DFT results

Crystal, Theory, Remark, Result
P6/mmm ScB2(0001) on P63mc CdSe(10-10), r2SCAN+rVV10, this method failed a lab check: work of separation, work of separation W_sep 1.82 J/m2
interface between copper(111) and Ti-terminated 211 MAX-structured Ti2SC(0001), r2SCAN+rVV10, -, work of separation W_sep 4.07 J/m2; interfacial work of adhesion (bounded above by 2γ of the metal) 3.71 J/m2; equilibrium contact angle 0 degrees; interfacial separation 2.28 Å
trigonal BaMg2P2(0001)/rhombohedral nickel bromide (0001) interface, r2SCAN+rVV10, -, work of separation W_sep 0.358 J/m2; minimum atom–atom distance between film and substrate 2.99 Å; interface dipole -1.03 eV
"orthorhombic Pt2Ge3(201)/cubic copper(110) interface, coincidence cell 4", r2SCAN+rVV10, -, work of separation W_sep 2.75 J/m2; minimum atom–atom distance between film and substrate 2.24 Å; work function of Pt2Ge3 minus that of Cu 0.313 eV